Computed values

compound	case	method	remark	solution energy of Sm taking up bixbyite Sm$_{2}$O$_{3}$ and giving off monoclinic ZrO$_{2}$ [eV per Sm]	vacuum-level offset of the doped film minus that of the undoped film (dopant-side face relative to the opposite face) [eV]
freestanding ZrO$_{2}$ membrane with (101) faces and 6 cation layers, derived from the tetragonal P42/nmc polymorph	planes indexed in a 3.6 Å × 3.6 Å × 5.2 Å cell, no surface passivation, 2 substitutional Sm (Zr site, top cation layer) and 1 vacant O site per 45 Å² cell	PBEsol on r²SCAN+rVV10 geometries	not checked against measurements	-0.779	-0.59